According to HSE06 hybrid DFT, a (110) slab of Heusler Au2InTh (t_film = 7.5 Å) has a theoretical electronic band gap of 0.00 eV.
According to MACE-MPA-0 (machine-learned potential), BaNb2O8Pb2 in No. 160 has an atomic volume of 17.9 Å³/atom.